Computed values

At the r2SCAN+rVV10 level, a free-standing (-101) film of 8 cation layers cut from monoclinic (P21/c) Hf0.5Zr0.5O2 (Hf and Zr in alternate planes, with 5 H2O taken up on each face per 35 Å² cell) (remark: not checked against measurements) shows a surface excess stress parallel to the cell edge of length 5.21 Å (positive values indicate tension) of -0.26 N/m and a surface stress τ transverse to the 5.21 Å unit-cell edge (τ > 0 tensile) of 1.76 N/m.